{"compound": "ZrRuFeSn", "space_group": "F-43m", "system": "(110) surface, 4.4 Å film", "method": "DFT-r2SCAN", "magnetization M [Bohr magnetons per atom]": 0.46}
{"compound": "Ge2MgSb7Te14", "space_group": "Cm, no. 8", "system": "well-separated dopants", "method": "DFT-HSE06", "remark": "doubtful: the cells may differ in a second way, such as a distortion that only some of them made, so their differences needn't come from the stated change", "computed largest energy gap near the Fermi level [eV]": 0.621}
{"compound": "Ba9In4N", "space_group": "P-1, no. 2", "method": "TM", "DOS within ~0.4 eV of EF [states/eV per atom]": 1.041}
{"compound": "ZrTaPtGe2", "space_group": "Cm, no. 8", "method": "SevenNet-0 (machine-learned potential)", "formation energy from the elements [eV/atom]": -0.60}
{"compound": "PrCd2", "system": "(10-10)-oriented film, ~9 Å thick, outermost Cd replaced by Pb", "method": "DFT-HSE06", "DOS within ~0.2 eV of EF [states/eV per atom]": 0.362, "spin polarization near EF [%]": 12.51, "highest spin moment of any atom [Bohr magnetons]": 2.209}
{"compound": "Ca2Zn3Ge", "space_group": "Pmc2_1, no. 26", "method": "DFT-HSE06", "DOS within ~0.4 eV of EF [states/eV per atom]": 0.287}
{"compound": "ZrPtZn2(1 1 0) surface", "space_group": "F-43m, no. 216", "system": "4.5 Å thick film", "method": "SevenNet-l3i5 (machine-learned potential)", "surface energy [J/m^2]": 0.85}
{"compound": "Hf4Co7Ge6", "space_group": "Im-3m", "system": "Sb substituting for Co (6-fold site), 1 in 14", "method": "PBEsol+DMFT", "largest lasting magnetic moment of any d shell in the paramagnetic regime [Bohr magnetons]": 0.238, "instantaneous d-shell moment (maximum over sites) [Bohr magnetons]": 1.423}
{"compound": "InAu2Bi", "space_group": "Pmma", "method": "DFT-r2SCAN", "V/N [A^3/atom]": 24.3}
{"compound": "K2CaSn2S4", "space_group": "C2/m, no. 12", "method": "optPBE-vdW", "remark": "doubtful: it includes the strain energy of another functional's geometry", "formation energy from the elements [eV/atom]": -1.24}
{"compound": "ordered Ga0.75Al0.25As", "space_group": "P2_1, no. 4", "system": "neutral point defect Ga_As (site 4 of 4), 64-atom supercell, referenced to the pure elements", "method": "r2SCAN+D4", "remark": "doubtful: it includes the strain energy of another functional's geometry", "defect formation enthalpy ΔHf [eV]": 1.57}
{"compound": "Ge7Si5C2", "space_group": "R3m", "system": "neutral Ge vacancy (site 7 of 7), 42-atom cell", "method": "GFN1-xTB (tight binding)", "DOS within ~0.4 eV of EF [states/eV per atom]": 0.199}
{"compound": "IrSn2", "space_group": "Fm-3m, no. 225", "system": "point defect Sb_Sn, 1 out of 16", "method": "r2SCAN+D3(BJ)+SOC", "DOS within ~0.4 eV of EF [states/eV per atom]": 0.371}
{"compound": "BaSrZnWO6", "space_group": "F-43m, no. 216", "system": "neutral point defect V_Ba, 40-atom supercell", "method": "TM", "total spin moment per cell [Bohr magnetons]": 1.998, "highest spin moment of any atom [Bohr magnetons]": 0.096}
{"compound": "SrMg2O3(1 0 0) surface", "space_group": "Immm, no. 71", "system": "5.0 Å thick film", "method": "DFT-HSE06", "surface energy [J/m^2]": 1.57}
{"compound": "MoPtPdNi", "space_group": "P4mm, no. 99", "system": "neutral point defect Pt_Ni, 32-atom supercell", "method": "DFT-r2SCAN", "DOS within ~0.4 eV of EF [states/eV per atom]": 0.836}
{"compound": "Ba2CrNbO6", "space_group": "Fm-3m, no. 225", "system": "neutral point defect V_Ba, 40-atom supercell", "method": "DFT-r2SCAN", "remark": "not the ground state", "avg. 1NN radial relaxation around the defect (+ outward, − inward) [Å]": 0.042, "maximum displacement of a host atom from its unrelaxed position [Å]": 0.134}
{"compound": "Mg2Sn3O8", "space_group": "C2/m, no. 12", "method": "BLYP", "remark": "doubtful", "hole eff. mass (directional harmonic avg.) [m_0]": 2.252}
{"compound": "In3Te(0 0 1) surface", "space_group": "Pnma, no. 62", "system": "16.1 Å thick film", "method": "BEEF-vdW", "computed band gap Eg [eV]": 0.00}
{"compound": "PbCd3S4", "space_group": "Cm", "system": "(010) surface, 6.3 Å film", "method": "DFT-HSE06", "surface energy [J/m^2]": 0.28}
{"compound": "ZnIn3AsTe4", "space_group": "P1, no. 1", "system": "point defect Sb_Zn, 1 out of 4", "method": "DFT-PBEsol", "computed largest energy gap near the Fermi level [eV]": 0.550, "computed occupied-unoccupied gap [eV]": 0.000}
{"compound": "Pt2Pd10AsP", "space_group": "I4/mmm, no. 139", "method": "OFR2", "remark": "doubtful: it includes the strain energy of another functional's geometry", "formation energy from the elements [eV/atom]": -0.23}
{"compound": "CdI2-type hafnium(IV) selenide", "system": "point defect S_Se, 1 out of 18", "method": "r2SCAN+D3(BJ)", "ΔE_sub [eV]": -0.49}
{"compound": "ZrS2I2", "space_group": "C2/m", "system": "sheet, 1 layer", "method": "DFT (LDA)", "E_vac − E_VBM [eV]": 6.05}
{"compound": "Hf3TiS4Se4", "space_group": "Pm, no. 6", "system": "freestanding sheet, 2-layer-thick film", "method": "HSE06+D3", "electron affinity [eV]": 5.20}
{"compound": "YIrZn4", "space_group": "F-43m, no. 216", "system": "neutral point defect Zn_Ir, 24-atom supercell, referenced to the pure elements", "method": "DFT-HSE06", "remark": "doubtful: it includes the strain energy of another functional's geometry", "defect formation enthalpy ΔHf [eV]": 3.20}
{"compound": "Ba2CoZnN", "space_group": "P4/mmm, no. 123", "system": "point defect Ga_Co, 1 out of 6", "method": "optB88-vdW", "DOS within ~0.4 eV of EF [states/eV per atom]": 0.646}
{"compound": "ordered Ge0.6Si0.4", "space_group": "Imm2, no. 44", "system": "point defect Sn_Si (site 2 of 4), 1 out of 20", "method": "DFT (LDA)", "computed largest energy gap near the Fermi level [eV]": 0.280, "computed occupied-unoccupied gap [eV]": 0.280, "experiment": "Ge0.6Si0.4 (alloy, amorphous): optical gap 1.41 eV (film, hydrogenated alloy)"}
{"compound": "SrMg2PtGe", "space_group": "I4mm, no. 107", "method": "r2SCAN-L", "DOS within ~0.4 eV of EF [states/eV per atom]": 0.435}
{"compound": "Y3Mn4Sn4", "space_group": "Immm, no. 71", "method": "DFT-PBEsol", "magnetization M [Bohr magnetons per atom]": 1.11}
{"compound": "Cs4CrTe4(1 1 0) surface", "space_group": "I-42m, no. 121", "system": "5.3 Å thick film", "method": "DFT-HSE06", "remark": "doubtful: the step to a band edge, which was taken from another method's bands, may not hold here", "electron affinity [eV]": 2.85}
{"compound": "Ti2NbIn(1 1 0) surface", "space_group": "P4/mmm, no. 123", "system": "4.7 Å thick film", "method": "DFT-r2SCAN", "surface energy [J/m^2]": 1.81}